Calculated properties

Ti₅Sn₃ [P6₃/mcm], Al_{Sn}, 1/12 substitution by DFT (LDA) → electronic DOS in a window of about ±0.4 eV centered on the Fermi energy 0.951 states/eV per atom